Compound  Symmetry  System  Theory  Remark  Result
hydroxylated wurtzite ZnO(0001) (5.6 bridging OH/nm²)  -  adsorbed product of the step O-H* + Hf(NMe2)4 → O-Hf(NMe2)3* + HNMe2, surface coverage 0.92 nm⁻²  r2SCAN on r2SCAN+rVV10 geometries  the slab has an unscreened polarization field; the product may have lower forms  E_vac(with adsorbate) − E_vac(without adsorbate) 0.96 eV
bare W(110)  -  MoOF4 adsorbed on a full inhibitor layer of acetic acid (bound by AcOH → C2H3O2* + ½ H2; 7.4 per nm²), 1.48 nm² cell, gas at 10 Pa  transition-state theory on r2SCAN+rVV10  not checked against measurements; each molecule is taken to wait as the bound ion; the adsorbed precursor is ionized, so this holds only at about one per cell; with estimated vibrations  log10(equilibrium coverage) of the molecularly adsorbed species at 400 °C, as a fraction of sites and with reactions neglected -1.6
bare Mo(110) surface relative to amorphous TiO2 with 4.1 OH nm⁻²  -  initial uptake of MoO2Cl2 after the inhibitor (dimethylamino)trimethylsilane (100 Pa; a layer with a one-molecule gap in each cell wherever it stays), precursor partial pressure 10 Pa  transition-state theory on optB88-vdW//r2SCAN+rVV10 (no better than guessing on published processes)  r2SCAN+rVV10 missed its lab check on sticking probabilities; first steps on ideal surfaces, not a film's selectivity; one patch of a glass that a learned potential made; this approach missed its lab check on selectivity; uptake on Mo(110) may be too high; uptake on TiO2 may be too low  log10 of the relative uptake rate on Mo(110) versus TiO2 at 250 °C 3.8; log10 of the relative uptake rate on Mo(110) versus TiO2 at 400 °C 4.2; log10 of the relative uptake rate on Mo(110) versus TiO2 at 550 °C 4.4
polar orthorhombic (Pca21) Hf0.5Zr0.5O2 with C on 3.12% of the cation sites  -  stress-free, one quasi-random Zr16Hf15CO64 cell  r2SCAN+rVV10  not checked against measurements  calculated E_gap (counting any defect levels) 4.2 eV
5-coordinate surface site on α-AlF3(01-12)  -  reaction Al* + 3 F* + SiCl4(g) → Al vacancy + AlF2Cl(g) + SiFCl3(g) at a top Al atom (originally bonded to 5 F), periodic surface cell, 1.92 nm² in area  RPBE//r2SCAN+rVV10  r2SCAN+rVV10 missed its lab check on which materials etch  ΔE_overall per atom removed 2.97 eV
AlN(10-10), with one NH2 on each top Al and one H on each top N  -  reaction N-AlEt2* + H → N-AlEt* + C2H6 (ligand's removal by a hydrogen atom; following N-H* + AlEt3 → N-AlEt2* + C2H6; the grafted Al is bonded to one N and one NH2 of the surface), 0.93 nm² cell  r2SCAN+rVV10  -  Bader atomic charge Q(Al) of the reacting atom in the transition-state structure 2.38 e; Bader atomic charge Q(C) of the reacting atom in the transition-state structure -0.55 e; Bader atomic charge Q(H) of the reacting atom in the transition-state structure -0.22 e
SiFI3(ads) → SiI3(ads) + F(ads) on Si-terminated tetragonal MoSi2(112)  -  -  harmonic transition-state theory on optB88-vdW//rev-vdW-DF2  the same calculation in rev-vdW-DF2 missed its lab check on barriers; the path may rise further; a lower path, on which other bonds change too, may exist; the barrier may be far too high, as the path may not begin at the reactant's lowest pose; only an estimate, as no saddle converged  log10 of the reverse rate constant in s⁻¹ at 300 °C, per site at unit coverages -7.6; reactive sticking coefficient at 300 °C (log10) -5.4
H interstitial in amorphous In-Zn-O (In:Zn = 2:1)  -  structure 4, 168 atoms per cell  HISS  a learned potential made the glass; not checked against measurements  charge transition level ε(+1/-1) below the CBM using the lowest-energy site of each charge state (-1 state restricted to the hydride) -0.77 eV; +1/-1 transition level depth below the conduction band edge, from the global-minimum site of each charge state -0.61 eV
lone iridium adatom at an A step on Ir(111) whose edge has indium in every second site  -  -  transition-state theory on r2SCAN+rVV10  this method missed its lab check on barriers; the adatom is metastable, as it's lower once it enters or rearranges the surface; the added element's arrangement is assumed  step-down hop rate per path at 25 °C 3.4e-06 s⁻¹; step-down hop rate per path at 100 °C 0.013 s⁻¹; step-down hop rate per path at 250 °C 150 s⁻¹; step-down hop rate per path at 400 °C 26000 s⁻¹
SiO2-covered 4H-SiC(11-20)  -  O vacancy (charge +2; 4.0 Å into the amorphous SiO2 from the interface; nearest its centre are Si at 2.0 Å, O at 2.2 Å and O at 2.4 Å) in a stack  PBEsol on HSE06 geometries  atoms' shifts narrowly missed their lab check; one small model of the interface  defect-induced initial-state Si 2p core-level shift for one atom 2.8 Å from the defect center 1.23 eV; defect-induced initial-state O 1s core-level shift for one atom 3.1 Å from the defect center 1.34 eV; defect-induced initial-state O 1s core-level shift for one atom 3.2 Å from the defect center 1.25 eV; defect-induced initial-state Si 2p core-level shift for one atom 3.3 Å from the defect center 1.13 eV; defect-induced initial-state O 1s core-level shift for one atom 3.4 Å from the defect center 0.97 eV; defect-induced initial-state Si 2p core-level shift for one atom 3.5 Å from the defect center 1.61 eV
bare Si(100) slab with p(2×2) dimer buckling  -  Cl atom (in Cl5Si2; bonded to Si; Cl-Si 2.09 Å) of reacted Si2Cl6 (split into Cl5Si2 (on Si) and Cl (on Si)), surface coverage 0.85 nm⁻²  HSE06 ΔSCF on r2SCAN+rVV10 geometries  its lab check passed, but had no case like this; other products may be lower  Cl 2p3/2 XPS binding energy referred to the vacuum level of the surface before adsorption and calibrated to a single measured peak 205.17 eV
Ta  Im-3m  in tension along [211], other stresses relaxed  DFT-r2SCAN  -  volume strain ε_V in tension at ε = 1% 0.3 %; volume strain ε_V in tension at ε = 2.5% 0.8 %; volume strain ε_V in tension at ε = 5% 1.6 %; volume strain ε_V in tension at ε = 7.5% 2.4 %; volume strain ε_V in tension at ε = 8.8% 2.7 %; volume strain ε_V in tension at ε = 10% 2.9 %
C  Fd-3m  Mg on C's site, charge -1, spin 1/2, about C3v symmetry, nucleus: C with 3 C at 1.48 to 1.49 Å and 1 Mg at 1.83 Å, 3.03 Å from the atom with the most spin, mean of 3 alike  r2SCAN on HSE06 geometries  -  Voronoi atomic spin population ρ 0.045 electrons
Si(001)/SiO2 system  -  Si dangling bond (backed by three Si, a model of the Pb1 centre) near the interface, 0.6 Å into the Si from interface 2, total charge 0, reaction: Si-H + HF → Si-F + H2  HISS  one path at one site in one model; the products have a lower arrangement; not checked against measurements  reverse energy barrier 2.14 eV; reaction energy (negative = exothermic) -0.38 eV
the gas-phase ion-pair formation e⁻ + SnMe3(NEt2) → SnMe3⁻ + NEt2⁺ (rearranged) + e⁻  -  -  B2GP-PLYP-D3(BJ)//ωB97X-D3(BJ)  not checked against measurements  reaction threshold energy from thermochemistry at 0 K 6.25 eV
tetragonal (P42/nmc) HfO2 with Al on 6.25% of the cation sites and Nb on 6.25% of the cation sites  -  clamped to the polar phase's (001) plane at 0% biaxial strain, in its own lowest orientation, one quasi-random Hf28Al2Nb2O64 cell  DFT-r2SCAN  not checked against measurements; the tetragonal cell is distorted, and is tetragonal only on average  average high-frequency dielectric constant ε_∞ 4.65
hydroxylated α-Al2O3(0001), with 15.3 bridging OH per nm²  -  C atom (in C2H6In; bonded to 3 H and In; one of 2 alike) of the adsorbed product of the step O-H* + InMe3 → O-InMe2* + CH4, coverage 0.73 per nm²  r2SCAN+rVV10  the product may have lower forms  length of the C–H bond 1.09 Å; length of the C–In bond 2.20 Å; vertical position with respect to the top non-H surface atom prior to adsorption 2.9 Å
Al2O3/GaN(0001)  -  interstitial H (charge -1; 5.0 Å into the amorphous Al2O3 from the interface at the N face (000-1) of GaN; nearest its centre are H at 0.0 Å, Al at 1.8 Å and Al at 2.0 Å) in a stack  PBEsol on HSE06 geometries  atoms' shifts narrowly missed their lab check; one small model of the interface; the glass has partly ordered  defect-induced initial-state Al 2p core-level shift for one atom 1.8 Å from the defect center -0.59 eV; defect-induced initial-state Al 2p core-level shift for one atom 2.0 Å from the defect center -0.24 eV; defect-induced initial-state O 1s core-level shift for one atom 2.3 Å from the defect center -0.55 eV; defect-induced O 1s BE shift without final-state effects (one atom 2.4 Å from the defect center, 3rd highest signed value of the 3 site types there) -0.67 eV; initial-state O 1s BE shift due to the defect for the atom with the 2nd highest of 3 distinct values 2.4 Å from its center -0.43 eV; defect-induced O 1s core-level binding energy shift (initial-state approximation, single atom at 2.4 Å from the defect centre, highest-valued of 3 groups there) -0.35 eV
amorphous indium gallium zinc oxide with an atomic ratio of In:Ga:Zn = 5:1:3  -  O atom (bonded to 2 In and 2 Zn; 3.22 Å from the defect) at an O vacancy holding one H (charge -1; as H on metal; the missing O was bonded to 1 Ga and 2 Zn; nearest metals Zn at 2.0 Å, Zn at 2.0 Å, Ga at 2.1 Å, In at 2.6 Å and Ga at 3.3 Å)  DFT-r2SCAN  such values missed their lab check; a learned potential made the glass; metals trap two of the electrons, and in HSE06 such forms are almost never as stable as charge +1; the sign means little, as η is near 1  ¹⁷O NMR quadrupolar coupling parameter C_Q -1.97 MHz; EFG asymmetry parameter η 0.91
an interstitial O2 molecule in amorphous In-Zn oxide (In:Zn = 5:1)  -  at a site beside a void where it rests at charge 0 as a triplet O2 molecule, with O bonded to no metal, and O bonded to no metal  DFT-r2SCAN  a learned potential made the glass; not checked against measurements, and a related check on crystals missed; one site in one model  (0/-) defect level below the bottom of the conduction band -0.07 eV
initially bare m-HfO2(-111) after adsorption of 0.8 HCl/nm²  -  periodic surface cell, 1.31 nm² in area  r2SCAN+rVV10  from a provisional projection  H-O ICOHP (avg.), added H attached to 1 O -9.20 eV; mean H-O bond order (ICOBI) for added H bonded to 1 O 0.78
gas-phase abstraction Ir(EtCp)(chd) + H → Ir(cyclo[CH2CHCHCHCHCH])(EtCp) + H2  -  chd: 1,3-cyclohexadiene  transition-state theory with Eckart tunneling on PBE0-D3(BJ)//ωB97X-D3(BJ)  not checked against measurements  log10 k at 100 °C (high-pressure limit, k in cm³ molecule⁻¹ s⁻¹) -11.5; log10 k at 200 °C (high-pressure limit, k in cm³ molecule⁻¹ s⁻¹) -11.4; log10 k at 300 °C (high-pressure limit, k in cm³ molecule⁻¹ s⁻¹) -11.2; log10 k at 400 °C (high-pressure limit, k in cm³ molecule⁻¹ s⁻¹) -11.1
ZrO2  P42/nmc  Rh on Zr's site  DFT-r2SCAN  -  shortest Rh–O bond length, q = -1 2.03 Å; Δr(Rh) from the lattice site, q = -1 0.39 Å; shortest Rh–O bond length, q = -3 1.99 Å; Δr(Rh) from the lattice site, q = -3 1.25 Å; shortest Rh–O bond length, q = -5 2.01 Å; Δr(Rh) from the lattice site, q = -5 1.30 Å
step MoO2Br2* + B* → MoO2Br* + BBr* on Mo(110) with a preadsorbed B coverage of 23.2 nm⁻²  -  slab area 1.12 × 10⁻¹⁴ cm² per cell  harmonic transition-state theory on RPBE//rev-vdW-DF2  only an estimate, as no saddle converged; may be too fast, as any rise to the separated fragments isn't counted  200 °C forward rate constant per site at unit coverages, log10(k/s⁻¹) 4.4; 300 °C forward rate constant per site at unit coverages, log10(k/s⁻¹) 5.6; 400 °C forward rate constant per site at unit coverages, log10(k/s⁻¹) 6.5